formula; symmetry; case; expt.; method; remark; result
Cu3In2 (0001); P-3m1, No. 164; 16.1 Å thin film; -; vdW-DF3-opt1; -; E_vac − EF 4.37 eV
Ge7SiC4; P3m1, No. 156; neutral antisite Si on the Ge sublattice (Si_Ge) (site 3 of 7), 36-site supercell; -; r2SCAN; -; density of states within about 0.4 eV of the Fermi energy 0.162 states/eV per atom
AgZnPS4; I-4; -; AgZnPS4 (phase not stated): band gap = 2.76 eV; PBEsol; -; calculated energy band gap 2.30 eV
ZnN6; C2, No. 5; -; ZnN6 (phase not stated): formation enthalpy = 50.8 kcal/mol; r2SCAN+D3(BJ); -; ΔEf 0.37 eV/atom
Nb10LiGa7; P1, No. 1; intermediate pair configuration; -; PBEsol; doubtful: the cells may differ in a second way, such as a distortion that only some of them made, so their differences needn't come from the stated change; pair association energy (negative favors association) -0.008 eV
Sr2ZnPAs (100); Cmc21, No. 36; 8.4 Å thin film; -; r2SCAN; -; electron affinity 2.32 eV
La8SbP3Te4; R-3m, No. 166; Se replacing P (Se_P), 1 of 6 replaced; -; PET-OMAD-S (machine-learned potential); -; substitutional energy -0.85 eV
Pt4S3Se5; -; sheet; -; rev-vdW-DF2; doubtful; electron affinity 4.26 eV
Sb2SeTe2; -; neutral antisite Te on the Se sublattice (Te_Se) in a sheet, 20-atom supercell, elemental reference states; -; LDA; doubtful: it includes the strain energy of another functional's geometry; defect formation enthalpy ΔHf 0.09 eV
Mo3PtS4Te4; R3m; -; -; PBEsol; -; density of states within about 0.4 eV of the Fermi energy 0.350 states/eV per atom
MgCd2Cl6; C2/m, No. 12; 2D form, 3-layer slab; -; HSEsol; -; calculated minimum direct band gap 5.200 eV
MgSc2Co (110); P4/mmm, No. 123; 4.4 Å thin film; -; WC; -; calculated energy band gap 0.00 eV